At the PET-OMat-S (machine-learned potential) level, Al4As3P in P63mc shows a Voigt–Reuss–Hill shear modulus of 41.89 GPa, an E_VRH of 104.5 GPa, an elastic constant C11 of 129.5 GPa, an elastic constant C12 of 45.63 GPa, an elastic constant C13 of 31.43 GPa and an elastic constant C33 of 145.7 GPa. According to DFT (PBE), trigonal Ge5Si in P3m1 has a calculated HOMO-LUMO gap of 0.082 eV. According to DFT (PBE), rhombohedral ruthenium aluminide (RuAl) in R-3m has an a-axis lattice constant of 4.248 Å, a unit-cell edge length c of 5.198 Å, a crystallographic density D_x of 7.850 g/cm3, an average nearest-neighbor distance of 2.599 Å and an average bond length from Ru to its 8 closest atoms of 2.601 Å. As measured, RuAl (B2, Pm-3m) has a density of 7.95 g/cm³. At the MACE-MPA-0 (machine-learned potential) level, the (010) orthorhombic CoNiSi2 surface in Pmn21 (film thickness 15.5 Å) shows an E_surf of 2.2 J m⁻². At the mBJ level, hexagonal NNaSn in P63mc shows a calculated largest gap near E_F of 1.999 eV and a calculated HOMO-LUMO gap of 1.999 eV. At the DFT (PBEsol) level, the (010) monoclinic ordered Sc0.5In0.5N surface in C2/m (film thickness 8.1 Å) shows an average nearest-neighbor distance of 2.171 Å, a film thickness (nucleus to nucleus) of 6.485 Å and a shortest interatomic distance of 2.030 Å. At the DFT-LDA level, the (11-20) trigonal HgN2Si surface in P3m1 (film thickness 7.8 Å) (remark: doubtful: the cells may differ in a second way, such as a distortion that only some of them made, so their differences needn't come from the stated change) shows an electron affinity χ of 5.1 eV. According to optB88-vdW, a 2D slab of 1T-hafnium disulfide in P-3m1 (layer count 2) has a reciprocal of the direction-averaged inverse hole effective mass of 0.271 mₑ. According to DFT (PBEsol), a neutral Ta vacancy in TaNbC in P3m1 (27-atom cell) has a mean density of states in a window of roughly ±0.4 eV centred on E_F of 0.469 states/eV per atom. At the DFT (PBEsol) level, arsenic at the sulfur position (As_S) in a sheet of SSeTi (substitution level 1/12) shows an a-axis lattice constant of 3.414 Å, a thickness between the outermost atoms of 3.177 Å, an average distance from the impurity site to the 3 nearest atoms of 2.493 Å and a relative variation of the area per atom of -0.020 %. At the GLLB-SC level, the (0001) beta-silicon nitride surface (film thickness 4.4 Å) shows a calculated minimum direct energy gap of 3.524 eV. When bulk Si3N4 (γ, spinel, Fd-3m) is measured, the band gap is 5.05 eV. At the DFT (PBEsol) level, cubic Hf2N4Zr in Fd-3m shows a reciprocal of the direction-averaged inverse hole effective mass of 0.597 mₑ and an enthalpy of mixing ΔH_mix from the Fd-3m end members Hf3N4 and Zr3N4 of -14.68 meV atom⁻¹.